DFT results

crystal, space group, functional, result
MoP, P-6m2, r2SCAN meta-GGA, percent change of axes for 1 percent of volume (a) 0.40; percent change of axes for 1 percent of volume (c) 0.20
lanthanum rhodium arsenide (LaRhAs), "I4_1md, #109", r2SCAN meta-GGA, percent change of axes for 1 percent of volume (a) 0.42; percent change of axes for 1 percent of volume (c) 0.15
Au3AsS3, R3c, r2SCAN meta-GGA, percent change of axes for 1 percent of volume (a) 0.32; percent change of axes for 1 percent of volume (c) 0.36
La2ZnPtO6, P21/c, r2SCAN meta-GGA, percent change of axes for 1 percent of volume (a) 0.22; percent change of axes for 1 percent of volume (b) 0.51; percent change of axes for 1 percent of volume (c) 0.23
CdGa4P4S, R3m, r2SCAN meta-GGA, percent change of axes for 1 percent of volume (a) 0.35; percent change of axes for 1 percent of volume (c) 0.30
yttrium chromium carbide (Y2Cr2C3), "C2/m, #12", r2SCAN meta-GGA, percent change of axes for 1 percent of volume (a) 0.35; percent change of axes for 1 percent of volume (b) 0.37; percent change of axes for 1 percent of volume (c) 0.29
barium tantalum sulfide (BaTaS3), "P6_3/mmc, #194", r2SCAN meta-GGA, percent change of axes for 1 percent of volume (a) 0.39; percent change of axes for 1 percent of volume (c) 0.21
Ag2MgSiTe4, "I-42m, #121", r2SCAN+rVV10, percent change of axes for 1 percent of volume (a) 0.31; percent change of axes for 1 percent of volume (c) 0.37
Bi2Ge3O9, "P6_3/m, #176", r2SCAN meta-GGA, percent change of axes for 1 percent of volume (a) 0.30; percent change of axes for 1 percent of volume (c) 0.40
Sr-Mg-In compound SrMgIn3, "I-4m2, #119", r2SCAN meta-GGA, percent change of axes for 1 percent of volume (a) 0.36; percent change of axes for 1 percent of volume (c) 0.28
yttrium tungsten oxide (Y6WO12), "R-3, #148", r2SCAN meta-GGA, percent change of axes for 1 percent of volume (a) 0.34; percent change of axes for 1 percent of volume (c) 0.33
potassium copper vanadium sulfide (K2CuVS4), "Fddd, #70", r2SCAN+rVV10, percent change of axes for 1 percent of volume (a) 0.11; percent change of axes for 1 percent of volume (b) 0.46; percent change of axes for 1 percent of volume (c) 0.43
BiAuS2, R-3m, r2SCAN+rVV10, percent change of axes for 1 percent of volume (a) 0.57; percent change of axes for 1 percent of volume (c) -0.13
MoTe2, P-6m2, r2SCAN+rVV10, percent change of axes for 1 percent of volume (a) 0.15; percent change of axes for 1 percent of volume (c) 0.70
vanadium nickel phosphide (VNiP), "Pnma, #62", r2SCAN meta-GGA, percent change of axes for 1 percent of volume (a) 0.35; percent change of axes for 1 percent of volume (b) 0.39; percent change of axes for 1 percent of volume (c) 0.27
yttrium tungsten nitride (YWN3), "C2/c, #15", r2SCAN meta-GGA, percent change of axes for 1 percent of volume (a) 0.36; percent change of axes for 1 percent of volume (b) 0.54; percent change of axes for 1 percent of volume (c) 0.31